First-principles data

1. zinc blende Si$_{0.5}$Ge$_{0.5}$, germanium monovacancy (VGe), an ordered alloy, charge -3, spin 1/2, about C2v symmetry, nucleus: Ge with 4 Si at 2.40 to 2.43 Å, 6.51 Å from the atom with the most spin, mean of 2 alike: r²SCAN on HSE06 geometries (remark: a lower, rearranged state exists; the state is in doubt; the isotropic part lacks core polarization) isotropic ⁷³Ge hyperfine coupling a -5.30 MHz, axial ⁷³Ge hyperfine coupling b (A∥ = a + 2b) -0.95 MHz
2. diamond-cubic germanium, vacancy (VGe), at the measured lattice, charge -3, spin 1/2, about C1 symmetry, nucleus: Ge with 4 Ge at 2.46 to 2.51 Å, 5.68 Å from the atom with the most spin: PBEsol on HSE06 geometries (remark: probably depends on the cell's size; sensitive to the k-mesh; the isotropic part lacks core polarization) isotropic ⁷³Ge hyperfine coupling a -4.22 MHz, axial ⁷³Ge hyperfine coupling b (A∥ = a + 2b) -1.04 MHz
3. tetragonal germanium dioxide, germanium monovacancy (VGe), charge -1, spin 1/2, about Cs symmetry, nucleus: Ge with 6 O at 1.85 to 1.93 Å, 2.7 Å from the atom with the most spin: DD-PBE0 on HSE06 geometries (remark: the state is in doubt; the isotropic part lacks core polarization) isotropic ⁷³Ge hyperfine coupling a 4.86 MHz, axial ⁷³Ge hyperfine coupling b (A∥ = a + 2b) 0.11 MHz